r²SCAN gives MgSn₂O₅ in Cmcm a crystallographic density D_x of 5.46 g/cm³, an energy relative to the most stable decomposition products of 57 meV/atom and an atomization energy per atom of 4.90 eV per atom.
r²SCAN predicts that Rb₂Ba₆Sb₅HO in I4/mcm has a crystallographic density D_x of 4.82 g/cm³, an energy relative to the most stable decomposition products of 14 meV/atom and an atomization energy per atom of 3.40 eV per atom.
r2SCAN+U predicts that Fe4Ti2O9 in P1 has a crystallographic density D_x of 4.89 g/cm³ and an energy relative to the most stable decomposition products of 8 meV/atom.
r2SCAN+U gives inverse spinel magnesium gallate in Imma a crystallographic density D_x of 5.35 g/cm³. Experiment gives MgGa2O4 (spinel, Fd-3m) a density of 5.298 g/cm³ (X-ray density).
r2SCAN+rVV10 predicts that In2SnSe in I-42d has a crystallographic density D_x of 5.45 g/cm³, an energy relative to the most stable decomposition products of 54 meV/atom and an atomization energy per atom of 3.15 eV per atom.
r2SCAN+U gives orthorhombic chromium molybdate in Pbcn a crystallographic density D_x of 3.55 g/cm³ and an energy relative to the most stable decomposition products of -21 meV/atom.
r2SCAN+U predicts that LiFeOF₂ in C2/c has a crystallographic density D_x of 3.57 g/cm³ and an energy relative to the most stable decomposition products of 52 meV/atom.
r²SCAN gives Sr₇Zr(BO₃)₆ in R3̄ a crystallographic density D_x of 4.11 g/cm³, an energy relative to the most stable decomposition products of -1 meV/atom and an atomization energy per atom of 6.45 eV per atom.
r²SCAN gives C40 vanadium disilicide a crystallographic density D_x of 4.75 g/cm³, an energy relative to the most stable decomposition products of -115 meV/atom, an atomization energy per atom of 5.13 eV per atom and a density of states at the Fermi energy of 0.52 per eV per atom. Measurements on it find a density of 4.62 g/cm³ (C40).
r²SCAN predicts that TiNb5C4 in C2/m has a crystallographic density D_x of 7.24 g/cm³, an energy relative to the most stable decomposition products of 46 meV/atom, an atomization energy per atom of 7.39 eV per atom and a density of states at the Fermi energy of 0.38 per eV per atom.
r²SCAN gives HfSiS in P4/nmm a crystallographic density D_x of 7.96 g/cm³, an energy relative to the most stable decomposition products of -79 meV/atom and a density of states at the Fermi energy of 0.12 per eV per atom.
r²SCAN gives YOs₂ in Fd3̄m a crystallographic density D_x of 14.51 g/cm³, an atomization energy per atom of 7.02 eV per atom and a density of states at the Fermi energy of 1.045 per eV per atom.